Calculated properties

Calculations on a neutral vacancy on the Zn sublattice in NbPd6Zn (space group P4/mmm) (periodic cell with 32 atoms) with r²SCAN+SOC yield a density of states within about 0.4 eV of the Fermi energy of 0.616 states/eV per atom.
With N12, we obtain for Zn substituting for Pt in Ti3Pt (space group Pm-3n) (1 in 8) a density of states within about 0.4 eV of the Fermi energy of 1.253 states/eV per atom.